orthorhombic SrAl$_3$Ga intermetallic [Cmme]
functional: PBE+D3(BJ)
average DOS within approximately ±0.4 eV of the Fermi level: 0.255 states/eV per atom

TiSi2O6 [C222], P2 order with 33% unlike pairs
functional: PBE+U
energy measured from that of the C222 ordering with an unlike-pair fraction of 67%: 12.83 meV atom⁻¹